Calculated properties

At the DFT (r2SCAN) level, Mg₂AgZn₂Hg (space group C2/m) shows a mean density of states in a window of roughly ±0.2 eV centred on EF of 0.251 states/eV per atom.
At the HSE06+D3(BJ) level, ZrPt₂Se₄Te₂ (space group P3m1) shows a mean density of states in a window of roughly ±0.2 eV centred on EF of 0.129 states/eV per atom.
At the TPSS level, orthorhombic OsB₂ (space group Pmmn) (-1% (001) biaxial strain) shows a mean density of states in a window of roughly ±0.2 eV centred on EF of 0.197 states/eV per atom, a strain-induced change in total energy of 4.209 meV/atom and a mean in-plane normal stress in the tension-positive convention of -7.349 GPa.
According to DFT-LDA, CaMg6La (space group P-6m2) has a mean density of states in a window of roughly ±0.2 eV centred on EF of 0.815 states/eV per atom.